According to ωB97M-V with measured sublimation enthalpies, the reaction Mo((CH3)3CN)2Cl2(g) + 5 HCOOH(g) → Mo(s) + 2 CH3CN(g) + 9 HCHO(g) + 2 HCl(g) + H2O(g) (remark: this method missed its lab check) has a reaction enthalpy at 298 K of 9.83 eV.